First-principles data

interstitial H in amorphous Ga-Zn oxide (Ga:Zn = 1:1), 162-atom sample no. 7 by HSE06 (relaxed in HSE06) + transition-state theory with r2SCAN prefactors (remark: a learned potential made the glass; the activation energy is too high, to judge by measurements) => log10 D (cm²/s) at 100 °C, E_F at the CBM, with trapping in charge state -1 -18.9, log10 D (cm²/s) at 200 °C, E_F at the CBM, with trapping in charge state -1 -15.2, log10 D (cm²/s) at 300 °C, E_F at the CBM, with trapping in charge state -1 -12.8, log10 D (cm²/s) at 400 °C, E_F at the CBM, with trapping in charge state -1 -11.1
H interstitial in an amorphous In-Ga mixed oxide (In:Ga = 1:2 by moles of metal), 180-atom supercell, sample 8 by HSE06 + transition-state theory with r2SCAN prefactors (remark: a learned potential made the glass; the activation energy is too high, to judge by measurements) => log₁₀(D / cm² s⁻¹) in charge state +1 at 100 °C -23.4, log₁₀(D / cm² s⁻¹) in charge state +1 at 200 °C -18.7, log₁₀(D / cm² s⁻¹) in charge state +1 at 300 °C -15.6, log₁₀(D / cm² s⁻¹) in charge state +1 at 400 °C -13.3
H interstitial in an amorphous Ga-Zn mixed oxide (Ga:Zn = 2:1 by moles of metal), 168-atom supercell, sample 6 by HISS + transition-state theory with r2SCAN prefactors (remark: a learned potential made the glass; the activation energy is too high, to judge by measurements) => log10 D (cm²/s) at 100 °C, E_F at the CBM, with trapping in charge state -1 -22.6, log10 D (cm²/s) at 200 °C, E_F at the CBM, with trapping in charge state -1 -18.1, log10 D (cm²/s) at 300 °C, E_F at the CBM, with trapping in charge state -1 -15.2, log10 D (cm²/s) at 400 °C, E_F at the CBM, with trapping in charge state -1 -13.1
oxygen vacancy in amorphous In–Zn–O (In:Zn = 2:1), 168-atom supercell, sample 3 by HSE06 (relaxed in HSE06) + transition-state theory with r2SCAN prefactors (remark: a learned potential made the glass; not checked against measurements; corrected for the glass's own relaxation; a lower path may be missing) => log₁₀(D / cm² s⁻¹) in charge state +2 at 100 °C -16.1, log₁₀(D / cm² s⁻¹) in charge state +2 at 200 °C -12.7, log₁₀(D / cm² s⁻¹) in charge state +2 at 300 °C -10.6, log₁₀(D / cm² s⁻¹) in charge state +2 at 400 °C -9.2
oxygen vacancy in amorphous Ga–Zn–O (Ga:Zn = 1:5), 150-atom supercell, sample 5 by HSE06 (relaxed in HSE06) + transition-state theory with r2SCAN prefactors (remark: a learned potential made the glass; not checked against measurements) => log10 D (cm²/s) at 100 °C, E_F at the CBM, with trapping in charge state 0 -24.3, log10 D (cm²/s) at 200 °C, E_F at the CBM, with trapping in charge state 0 -19.3, log10 D (cm²/s) at 300 °C, E_F at the CBM, with trapping in charge state 0 -16.0, log10 D (cm²/s) at 400 °C, E_F at the CBM, with trapping in charge state 0 -13.7
hydrogen interstitial (H_i) in a-In-Ga-Zn-O with In:Ga:Zn = 4:2:3, 168-atom supercell, sample 5 by DD-PBE0 + transition-state theory with r2SCAN prefactors (remark: a learned potential made the glass; the activation energy is too high, to judge by measurements) => log₁₀(D / cm² s⁻¹) in charge state +1 at 100 °C -20.3, log₁₀(D / cm² s⁻¹) in charge state +1 at 200 °C -16.1, log₁₀(D / cm² s⁻¹) in charge state +1 at 300 °C -13.3, log₁₀(D / cm² s⁻¹) in charge state +1 at 400 °C -11.3
an O vacancy in amorphous InGaZnO4 of low density (5.53 g/cm³), 168-atom sample no. 8 by DD-PBE0 + transition-state theory with r2SCAN prefactors (remark: a learned potential made the glass; not checked against measurements) => log₁₀(D / cm² s⁻¹) in charge state +2 at 100 °C -19.2, log₁₀(D / cm² s⁻¹) in charge state +2 at 200 °C -15.7, log₁₀(D / cm² s⁻¹) in charge state +2 at 300 °C -13.4, log₁₀(D / cm² s⁻¹) in charge state +2 at 400 °C -11.8
H interstitial in an amorphous In-Zn mixed oxide (In:Zn = 5:1 by moles of metal), 174-atom supercell, sample 3 by DD-PBE0 + transition-state theory with r2SCAN prefactors (remark: a learned potential made the glass; the activation energy is too high, to judge by measurements; corrected for the glass's own relaxation) => log₁₀(D / cm² s⁻¹) in charge state +1 at 100 °C -15.7, log₁₀(D / cm² s⁻¹) in charge state +1 at 200 °C -12.7, log₁₀(D / cm² s⁻¹) in charge state +1 at 300 °C -10.7, log₁₀(D / cm² s⁻¹) in charge state +1 at 400 °C -9.3
hydrogen interstitial (H_i) in a-In-Ga-Zn-O with In:Ga:Zn = 3:1:2, mean over samples by r2SCAN + transition-state theory (remark: a learned potential made the glass; the activation energy is too high, to judge by measurements) => log10 D (cm²/s) at 100 °C, E_F at the CBM, with trapping in charge state -1 -18.0, log10 D (cm²/s) at 200 °C, E_F at the CBM, with trapping in charge state -1 -14.5, log10 D (cm²/s) at 300 °C, E_F at the CBM, with trapping in charge state -1 -12.3, log10 D (cm²/s) at 400 °C, E_F at the CBM, with trapping in charge state -1 -10.7
H interstitial in an amorphous In-Zn mixed oxide (In:Zn = 1:5 by moles of metal), 150-atom supercell, sample 2 by HSE06 + transition-state theory with r2SCAN prefactors (remark: a learned potential made the glass; the activation energy is too high, to judge by measurements) => log₁₀(D / cm² s⁻¹) in charge state +1 at 100 °C -18.1, log₁₀(D / cm² s⁻¹) in charge state +1 at 200 °C -14.6, log₁₀(D / cm² s⁻¹) in charge state +1 at 300 °C -12.3, log₁₀(D / cm² s⁻¹) in charge state +1 at 400 °C -10.7
an O vacancy in amorphous In-Ga-Zn oxide (In:Ga:Zn = 1:2:1), 171-atom sample no. 5 by r2SCAN + transition-state theory (remark: a learned potential made the glass; not checked against measurements; corrected for the glass's own relaxation) => log₁₀(D / cm² s⁻¹) in charge state +2 at 100 °C -22.3, log₁₀(D / cm² s⁻¹) in charge state +2 at 200 °C -17.9, log₁₀(D / cm² s⁻¹) in charge state +2 at 300 °C -15.0, log₁₀(D / cm² s⁻¹) in charge state +2 at 400 °C -12.9
hydrogen interstitial (H_i) in a-In-Ga-Zn-O with In:Ga:Zn = 2:1:2, 161-atom supercell, sample 3 by r2SCAN + transition-state theory (remark: a learned potential made the glass; the activation energy is too high, to judge by measurements) => log₁₀(D / cm² s⁻¹) in charge state +1 at 100 °C -15.4, log₁₀(D / cm² s⁻¹) in charge state +1 at 200 °C -12.7, log₁₀(D / cm² s⁻¹) in charge state +1 at 300 °C -10.9, log₁₀(D / cm² s⁻¹) in charge state +1 at 400 °C -9.7
O-vacancy defect in a-In-Ga-Zn-O of metal composition In:Ga:Zn = 1:1:4 (atomic), 156-atom supercell, sample 2 by HISS + transition-state theory with r2SCAN prefactors (remark: a learned potential made the glass; not checked against measurements; corrected for the glass's own relaxation) => log₁₀(D / cm² s⁻¹) in charge state +2 at 100 °C -24.9, log₁₀(D / cm² s⁻¹) in charge state +2 at 200 °C -19.4, log₁₀(D / cm² s⁻¹) in charge state +2 at 300 °C -15.9, log₁₀(D / cm² s⁻¹) in charge state +2 at 400 °C -13.3
O-vacancy defect in a-In-Ga-Zn-O of metal composition In:Ga:Zn = 1:3:6 (atomic), 154-atom supercell, sample 5 by HSE06 + transition-state theory with r2SCAN prefactors (remark: a learned potential made the glass; not checked against measurements) => log₁₀(D / cm² s⁻¹) in charge state +2 at 100 °C -22.8, log₁₀(D / cm² s⁻¹) in charge state +2 at 200 °C -18.2, log₁₀(D / cm² s⁻¹) in charge state +2 at 300 °C -15.2, log₁₀(D / cm² s⁻¹) in charge state +2 at 400 °C -13.1
hydrogen interstitial (H_i) in a-In-Ga-Zn-O with In:Ga:Zn = 1:1:2, 162-atom supercell, sample 4 by DD-PBE0 + transition-state theory with r2SCAN prefactors (remark: a learned potential made the glass; the activation energy is too high, to judge by measurements) => log10 D (cm²/s) at 400 °C, E_F at the CBM, with trapping in charge state -1 -12.8
hydrogen interstitial (H_i) in a-In-Ga-Zn-O with In:Ga:Zn = 10:1:1, 177-atom supercell, sample 4 by HSE06 (relaxed in HSE06) + transition-state theory with r2SCAN prefactors (remark: a learned potential made the glass; the activation energy is too high, to judge by measurements) => log₁₀(D / cm² s⁻¹) in charge state +1 at 100 °C -21.5, log₁₀(D / cm² s⁻¹) in charge state +1 at 200 °C -17.5, log₁₀(D / cm² s⁻¹) in charge state +1 at 300 °C -14.8, log₁₀(D / cm² s⁻¹) in charge state +1 at 400 °C -12.9
O-vacancy defect in a-In-Ga-Zn-O of metal composition In:Ga:Zn = 3:2:1 (atomic), 174-atom supercell, sample 2 by r2SCAN + transition-state theory (remark: a learned potential made the glass; not checked against measurements; corrected for the glass's own relaxation) => log10 D (cm²/s) at 100 °C, E_F at the CBM, with trapping in charge state 0 -19.4, log10 D (cm²/s) at 200 °C, E_F at the CBM, with trapping in charge state 0 -15.7, log10 D (cm²/s) at 300 °C, E_F at the CBM, with trapping in charge state 0 -13.2, log10 D (cm²/s) at 400 °C, E_F at the CBM, with trapping in charge state 0 -11.5
H interstitial in an amorphous In-Ga mixed oxide (In:Ga = 1:1 by moles of metal), 180-atom supercell, sample 5 by r2SCAN + transition-state theory (remark: a learned potential made the glass; the activation energy is too high, to judge by measurements) => log₁₀(D / cm² s⁻¹) in charge state +1 at 100 °C -17.7, log₁₀(D / cm² s⁻¹) in charge state +1 at 200 °C -14.2, log₁₀(D / cm² s⁻¹) in charge state +1 at 300 °C -12.0, log₁₀(D / cm² s⁻¹) in charge state +1 at 400 °C -10.3
interstitial H in amorphous Ga2O3, 180-atom sample no. 5 by HSE06 + transition-state theory with r2SCAN prefactors (remark: a learned potential made the glass; the activation energy is too high, to judge by measurements) => log10 D (cm²/s) at 100 °C, E_F at the CBM, with trapping in charge state -1 -24.6, log10 D (cm²/s) at 200 °C, E_F at the CBM, with trapping in charge state -1 -19.5, log10 D (cm²/s) at 300 °C, E_F at the CBM, with trapping in charge state -1 -16.2, log10 D (cm²/s) at 400 °C, E_F at the CBM, with trapping in charge state -1 -13.9
oxygen vacancy in amorphous In–Ga–O (In:Ga = 2:1), 180-atom supercell, sample 6 by DD-PBE0 + transition-state theory with r2SCAN prefactors (remark: a learned potential made the glass; not checked against measurements; corrected for the glass's own relaxation) => log₁₀(D / cm² s⁻¹) in charge state +2 at 100 °C -22.9, log₁₀(D / cm² s⁻¹) in charge state +2 at 200 °C -18.3, log₁₀(D / cm² s⁻¹) in charge state +2 at 300 °C -15.3, log₁₀(D / cm² s⁻¹) in charge state +2 at 400 °C -13.2
hydrogen interstitial (H_i) in a-In-Ga-Zn-O with In:Ga:Zn = 2:2:1, 168-atom supercell, sample 8 by r2SCAN + transition-state theory (remark: a learned potential made the glass; the activation energy is too high, to judge by measurements) => log₁₀(D / cm² s⁻¹) in charge state +1 at 100 °C -17.9, log₁₀(D / cm² s⁻¹) in charge state +1 at 200 °C -14.3, log₁₀(D / cm² s⁻¹) in charge state +1 at 300 °C -12.0, log₁₀(D / cm² s⁻¹) in charge state +1 at 400 °C -10.3
O-vacancy defect in a-In-Ga-Zn-O of metal composition In:Ga:Zn = 5:1:6 (atomic), 162-atom supercell, sample 4 by HSE06 (relaxed in HSE06) + transition-state theory with r2SCAN prefactors (remark: a learned potential made the glass; not checked against measurements) => log₁₀(D / cm² s⁻¹) in charge state +2 at 100 °C -18.9, log₁₀(D / cm² s⁻¹) in charge state +2 at 200 °C -15.2, log₁₀(D / cm² s⁻¹) in charge state +2 at 300 °C -12.7, log₁₀(D / cm² s⁻¹) in charge state +2 at 400 °C -11.0
an O vacancy in amorphous Ga-Zn oxide (Ga:Zn = 5:1), 174-atom sample no. 6 by HSE06 + transition-state theory with r2SCAN prefactors (remark: a learned potential made the glass; not checked against measurements) => log₁₀(D / cm² s⁻¹) in charge state +2 at 100 °C -26.2, log₁₀(D / cm² s⁻¹) in charge state +2 at 200 °C -20.6, log₁₀(D / cm² s⁻¹) in charge state +2 at 300 °C -17.0, log₁₀(D / cm² s⁻¹) in charge state +2 at 400 °C -14.5
O-vacancy defect in a-In-Ga-Zn-O of metal composition In:Ga:Zn = 1:4:1 (atomic), 174-atom supercell, sample 3 by r2SCAN + transition-state theory (remark: a learned potential made the glass; not checked against measurements) => log₁₀(D / cm² s⁻¹) in charge state +2 at 100 °C -20.9, log₁₀(D / cm² s⁻¹) in charge state +2 at 200 °C -16.4, log₁₀(D / cm² s⁻¹) in charge state +2 at 300 °C -13.5, log₁₀(D / cm² s⁻¹) in charge state +2 at 400 °C -11.5
H interstitial in an amorphous In-Ga mixed oxide (In:Ga = 3:1 by moles of metal), 180-atom supercell, sample 8 by HSE06 + transition-state theory with r2SCAN prefactors (remark: a learned potential made the glass; the activation energy is too high, to judge by measurements) => log₁₀(D / cm² s⁻¹) in charge state +1 at 100 °C -21.7, log₁₀(D / cm² s⁻¹) in charge state +1 at 200 °C -17.5, log₁₀(D / cm² s⁻¹) in charge state +1 at 300 °C -14.7, log₁₀(D / cm² s⁻¹) in charge state +1 at 400 °C -12.7
oxygen vacancy in amorphous In–Ga–O (In:Ga = 1:5), 180-atom supercell, sample 6 by DD-PBE0 + transition-state theory with r2SCAN prefactors (remark: a learned potential made the glass; not checked against measurements; corrected for the glass's own relaxation) => log₁₀(D / cm² s⁻¹) in charge state +2 at 100 °C -27.3, log₁₀(D / cm² s⁻¹) in charge state +2 at 200 °C -21.7, log₁₀(D / cm² s⁻¹) in charge state +2 at 300 °C -18.0, log₁₀(D / cm² s⁻¹) in charge state +2 at 400 °C -15.5
hydrogen interstitial (H_i) in a-In-Ga-Zn-O with In:Ga:Zn = 4:1:1, 174-atom supercell, sample 3 by r2SCAN + transition-state theory (remark: a learned potential made the glass; the activation energy is too high, to judge by measurements) => log₁₀(D / cm² s⁻¹) in charge state +1 at 100 °C -19.1, log₁₀(D / cm² s⁻¹) in charge state +1 at 200 °C -15.3, log₁₀(D / cm² s⁻¹) in charge state +1 at 300 °C -12.8, log₁₀(D / cm² s⁻¹) in charge state +1 at 400 °C -11.1
hydrogen interstitial (H_i) in a-In-Ga-Zn-O with In:Ga:Zn = 5:1:3, 168-atom supercell, sample 6 by HSE06 (relaxed in HSE06) + transition-state theory with r2SCAN prefactors (remark: a learned potential made the glass; the activation energy is too high, to judge by measurements) => log₁₀(D / cm² s⁻¹) in charge state +1 at 100 °C -18.9, log₁₀(D / cm² s⁻¹) in charge state +1 at 200 °C -15.1, log₁₀(D / cm² s⁻¹) in charge state +1 at 300 °C -12.6, log₁₀(D / cm² s⁻¹) in charge state +1 at 400 °C -10.9
H interstitial in an amorphous Ga-Zn mixed oxide (Ga:Zn = 1:2 by moles of metal), mean over samples by HSE06 (relaxed in HSE06) + transition-state theory with r2SCAN prefactors (remark: a learned potential made the glass; the activation energy is too high, to judge by measurements) => log₁₀(D / cm² s⁻¹) in charge state +1 at 100 °C -19.4, log₁₀(D / cm² s⁻¹) in charge state +1 at 200 °C -15.6, log₁₀(D / cm² s⁻¹) in charge state +1 at 300 °C -13.1, log₁₀(D / cm² s⁻¹) in charge state +1 at 400 °C -11.4
an O vacancy in amorphous In-Ga-Zn oxide (In:Ga:Zn = 2:1:3), 162-atom sample no. 7 by HISS + transition-state theory with r2SCAN prefactors (remark: a learned potential made the glass; not checked against measurements) => log10 D (cm²/s) at 100 °C, E_F at the CBM, with trapping in charge state 0 -25.7, log10 D (cm²/s) at 200 °C, E_F at the CBM, with trapping in charge state 0 -20.3, log10 D (cm²/s) at 300 °C, E_F at the CBM, with trapping in charge state 0 -16.8, log10 D (cm²/s) at 400 °C, E_F at the CBM, with trapping in charge state 0 -14.3
an O vacancy in amorphous In-Zn oxide (In:Zn = 1:2), 156-atom sample no. 4 by HISS + transition-state theory with r2SCAN prefactors (remark: a learned potential made the glass; not checked against measurements) => log₁₀(D / cm² s⁻¹) in charge state +2 at 100 °C -17.3, log₁₀(D / cm² s⁻¹) in charge state +2 at 200 °C -14.2, log₁₀(D / cm² s⁻¹) in charge state +2 at 300 °C -12.2, log₁₀(D / cm² s⁻¹) in charge state +2 at 400 °C -10.8
O-vacancy defect in a-In-Ga-Zn-O of metal composition In:Ga:Zn = 3:1:1 (atomic), 168-atom supercell, sample 3 by DD-PBE0 + transition-state theory with r2SCAN prefactors (remark: a learned potential made the glass; not checked against measurements; the highest saddle's energy is only estimated) => log10 D (cm²/s) at 100 °C, E_F at the CBM, with trapping in charge state 0 -22.1, log10 D (cm²/s) at 200 °C, E_F at the CBM, with trapping in charge state 0 -17.3, log10 D (cm²/s) at 300 °C, E_F at the CBM, with trapping in charge state 0 -14.3, log10 D (cm²/s) at 400 °C, E_F at the CBM, with trapping in charge state 0 -12.2